Formula	Case	Functional	Remark	Result
Ge(100)-(2×1) saturated with coadsorbed OH and H (one of each per dimer, OH in a same-side arrangement along the row)	etch step (*Ge)2(*GeH)Ge(OH) + HF(g) → (*Ge)2GeF(OH) + *GeH2 (HF breaking the Ge-Ge dimer bond), at the Ge that loses its 2.51 Å bond, starting from O at 1.80 Å and Ge at 2.44, 2.45, 2.51 Å, 1.28 nm² surface cell	RPBE//r2SCAN+rVV10	not checked against measurements	initial-state adsorption energy E$_{ad}$ (negative for binding) -0.49 eV; energy change on forming the product from the separated reactants -0.05 eV
(110) surface of silicon with every outermost atom terminated by a single hydrogen atom	etch step Cl2(g) → Cl (held as an anion, near the surface but with no covalent bond to it) + Cl (on the site's neighbour Si), with the surface's Si-Si parted, and Si-H formed (the first reaction of Cl2 near the Si-Si chain bond of (*Si)(*SiH)2SiH), cell area 1.25 nm²	HSE06-D3(BJ)//r2SCAN+rVV10 with a ωB97M-V cluster correction	not checked against measurements	initial-state adsorption energy E$_{ad}$ (negative for binding) -0.12 eV
hydroxylated α-cristobalite SiO$_{2}$(101) with 4.9 single silanols per nm²	etch step (*NH)(*O)2SiF + H2O(g) → (*O)2SiF(OH)···*NH2 (H2O adding across the Si-N back bond; NH in place of one of the site's O neighbours), 1.63 nm² supercell	rev-vdW-DF2//r2SCAN+rVV10	not checked against measurements	binding energy of the reactant on the surface before reaction (negative if bound) -0.63 eV; energy of the product relative to the separated reactants -0.11 eV